Computed values

- low-density a-InGaZnO₄ model with ρ = 5.53 g·cm⁻³, Ga atom (neighbours O at 1.85, 1.89, 1.91 and 2.03 Å; H at 1.69 Å; nearest metal In at 2.95 Å; 1.69 Å from the defect) at an O vacancy holding one H (charge -1; as H on metal; the missing O was bonded to 3 In and 1 Ga; nearest metals Ga at 2.0 Å, In at 2.2 Å, In at 2.3 Å, In at 2.7 Å and In at 3.0 Å): LAK on r²SCAN geometries (remark: such values missed their lab check; a learned potential made the glass; metals trap two of the electrons, and in HSE06 such forms are almost never as stable as charge +1) quadrupole coupling C_Q of ⁷¹Ga 13.7 MHz, field-gradient asymmetry η 0.49